r2SCAN+rVV10 run on amorphous Si59Mg27B14 oxynitride with 54% N (remark: a learned potential made the glass) finished: harmonic heat capacity (100 K) = 0.227 J/(g K), harmonic heat capacity (150 K) = 0.393 J/(g K), harmonic heat capacity (200 K) = 0.540 J/(g K), harmonic heat capacity (250 K) = 0.664 J/(g K), harmonic heat capacity (300 K) = 0.768 J/(g K), harmonic heat capacity (400 K) = 0.922 J/(g K)
r2SCAN+rVV10 run on glassy Bi18.2Ti18.2O63.6 (remark: a learned potential made the glass) finished: harmonic heat capacity (500 K) = 0.396 J/(g K), harmonic heat capacity (600 K) = 0.408 J/(g K)
r2SCAN run on melt-quenched amorphous NiTaB (atomic ratio Ni:Ta:B = 50:15:35) (remark: a learned potential made the glass) finished: harmonic heat capacity (500 K) = 0.380 J/(g K), harmonic heat capacity (600 K) = 0.390 J/(g K)
r2SCAN+rVV10 run on amorphous Hf71Al19Zr10 oxide (remark: a learned potential made the glass) finished: harmonic heat capacity (100 K) = 0.125 J/(g K), harmonic heat capacity (150 K) = 0.189 J/(g K), harmonic heat capacity (200 K) = 0.242 J/(g K), harmonic heat capacity (250 K) = 0.282 J/(g K), harmonic heat capacity (300 K) = 0.312 J/(g K), harmonic heat capacity (400 K) = 0.350 J/(g K)
r2SCAN+rVV10 run on amorphous Ge39As22Te39 (remark: a learned potential made the glass) finished: harmonic heat capacity (100 K) = 0.195 J/(g K), harmonic heat capacity (150 K) = 0.227 J/(g K), harmonic heat capacity (200 K) = 0.242 J/(g K), harmonic heat capacity (250 K) = 0.249 J/(g K), harmonic heat capacity (300 K) = 0.253 J/(g K), harmonic heat capacity (400 K) = 0.258 J/(g K)
r2SCAN+rVV10 run on glassy GeAsTeS (atomic ratio Ge:As:Te:S = 7:7:63:23) (remark: a learned potential made the glass; the alloy has partly unmixed) finished: harmonic heat capacity (100 K) = 0.188 J/(g K), harmonic heat capacity (150 K) = 0.215 J/(g K), harmonic heat capacity (200 K) = 0.229 J/(g K), harmonic heat capacity (250 K) = 0.237 J/(g K), harmonic heat capacity (300 K) = 0.242 J/(g K), harmonic heat capacity (400 K) = 0.247 J/(g K)
r2SCAN+rVV10 run on glassy SbTeSe (atomic ratio Sb:Te:Se = 28:10:62) (remark: a learned potential made the glass) finished: harmonic heat capacity (100 K) = 0.202 J/(g K), harmonic heat capacity (150 K) = 0.229 J/(g K), harmonic heat capacity (200 K) = 0.242 J/(g K), harmonic heat capacity (250 K) = 0.248 J/(g K), harmonic heat capacity (300 K) = 0.252 J/(g K), harmonic heat capacity (400 K) = 0.255 J/(g K)
r2SCAN+rVV10 run on glassy GeAsSeS (atomic ratio Ge:As:Se:S = 19:17:31:33) (remark: a learned potential made the glass) finished: harmonic heat capacity (500 K) = 0.392 J/(g K), harmonic heat capacity (600 K) = 0.396 J/(g K)
r2SCAN+rVV10 run on glassy Sn22.4In13.1O64.5 (remark: a learned potential made the glass) finished: harmonic heat capacity (500 K) = 0.431 J/(g K), harmonic heat capacity (600 K) = 0.444 J/(g K)
r2SCAN+rVV10 run on glassy Si:H (90 at.% Si and 10 at.% H, 2.313 g/cm3) (remark: a learned potential made the glass) finished: harmonic heat capacity (100 K) = 0.300 J/(g K), harmonic heat capacity (150 K) = 0.466 J/(g K), harmonic heat capacity (200 K) = 0.594 J/(g K), harmonic heat capacity (250 K) = 0.685 J/(g K), harmonic heat capacity (300 K) = 0.749 J/(g K), harmonic heat capacity (400 K) = 0.826 J/(g K)
r2SCAN+rVV10 run on glassy Ta16Nb12.6O71.4 (remark: a learned potential made the glass) finished: harmonic heat capacity (100 K) = 0.153 J/(g K), harmonic heat capacity (150 K) = 0.225 J/(g K), harmonic heat capacity (200 K) = 0.281 J/(g K), harmonic heat capacity (250 K) = 0.323 J/(g K), harmonic heat capacity (300 K) = 0.355 J/(g K), harmonic heat capacity (400 K) = 0.397 J/(g K)
r2SCAN+rVV10 run on glassy SiCN:H (23 at.% Si, 29 at.% C, 25 at.% N and 23 at.% H, 2.001 g/cm3) (remark: a learned potential made the glass) finished: harmonic heat capacity (500 K) = 1.22 J/(g K), harmonic heat capacity (600 K) = 1.33 J/(g K)
r2SCAN+rVV10 run on glassy Al13.3Hf12.6Nb8.2O65.8 (remark: a learned potential made the glass) finished: harmonic heat capacity (500 K) = 0.489 J/(g K), harmonic heat capacity (600 K) = 0.510 J/(g K)
r2SCAN+rVV10 run on amorphous Ge25S75 (remark: a learned potential made the glass) finished: harmonic heat capacity (100 K) = 0.295 J/(g K), harmonic heat capacity (150 K) = 0.389 J/(g K), harmonic heat capacity (200 K) = 0.452 J/(g K), harmonic heat capacity (250 K) = 0.492 J/(g K), harmonic heat capacity (300 K) = 0.517 J/(g K), harmonic heat capacity (400 K) = 0.547 J/(g K)
r2SCAN run on melt-quenched amorphous CoFeYB (atomic ratio Co:Fe:Y:B = 74:11:10:5) (remark: a learned potential made the glass) finished: harmonic heat capacity (500 K) = 0.408 J/(g K), harmonic heat capacity (600 K) = 0.412 J/(g K)
r2SCAN+rVV10 run on glassy Si30.3Mg4.5O65.2 (remark: a learned potential made the glass; the cells have voids) finished: harmonic heat capacity (500 K) = 0.981 J/(g K), harmonic heat capacity (600 K) = 1.05 J/(g K)